When a neutral fluorine interstitial in cubic AlF3 (32-atom simulation cell) is calculated with revPBE, the highest spin moment of any atom is 0.797 μ_B.
We ran PBE0@PBE on the (110) face of β-SiC (6.2-Å-thick slab passivated with hydrogen) and found that its CBM depth below vacuum is 2.07 eV.
When ThTe3 in P21/m is calculated with rVV10, the mean atomic volume is 36.5 Å^3/atom.
When the (001) surface of MgO (Fm-3m) is measured, the surface energy is 1.2 J/m² (rock-salt, (001) face). When the (001) face of MgO (film thickness 10.6 Å) is calculated with DFT (PBE), the surface energy γ is 0.90 J/m².
When the (110) surface of Cs2TlFeF6 in Fm-3m (9.9 Å film) is calculated with DFT (PBE), the highest spin moment of any atom is 3.865 μ_B.
When substitutional zinc on the boron site (site 1 of 4) in GaB2As3 in P3m1, #156 (1/16 substitution) is calculated with PBE+D3(BJ) (remark: doubtful: it includes the strain energy of another functional's geometry), the substitution energy is -0.27 eV.
We ran DFT (PBE) on substitutional sulfur on the nitrogen site in willemite-II Si3N4 in I-43d, #220 (1/16 substitution) and found that its substitution energy is 5.07 eV.
When WSTe in P-3m1, #164 ((0001) biaxial strain ε∥ = -2.25%, ordered-cell indexing) is calculated with HSE06@PBE, the computed widest gap in the density of states around EF is 0.776 eV and the computed highest occupied to lowest unoccupied eigenvalue gap is 0.776 eV.
When MoP in P-6m2 is calculated with DFT (PBE) (remark: doubtful: it includes the strain energy of another functional's geometry), the ΔHf is -0.67 eV/atom.
When a neutral Te-on-Hg antisite (site 1 of 2) in ZnCd2Hg3S3Te3 in Cm (36-atom cell) is calculated with r2SCAN meta-GGA, the average nearest-neighbor outward relaxation at the defect site is 0.110 Å and the maximum atomic displacement in the host lattice is 0.292 Å.
When Cd5SeTe4 in R3m is calculated with DFT (PBE), the mean atomic volume is 34.9 Å^3/atom.
When ZrP2S6 in P42/m, #84 is calculated with r2SCAN meta-GGA, the one-third of the trace of the high-frequency dielectric tensor is 5.653 and the n_avg (long-wavelength limit, mean over directions) is 2.378.